DFT results

Formula; System; Theory; Mean Ti-O bond length [Å]; Mean Ti-C bond length [Å]; Shortest intermolecular C-H contact [Å]; Shortest intermolecular H-H contact [Å]; Shortest intermolecular C-C contact [Å]
solid Ti(C5Me5)2(OtBu); molecular crystal, space group P21/c, 4 formula units per primitive cell; rev-vdW-DF2; 1.871; 2.432; 2.51; 2.16; 3.57